{"formula": "RhSb3Se4S4", "sg": "C2/m", "xc": "HSE06+D3(BJ)", "remark": "doubtful: it includes the strain energy of another functional's geometry", "excess enthalpy over a mechanical mixture of R-3m RhSb3S8 and R-3m RhSb3Se8 [meV per atom]": 5.190}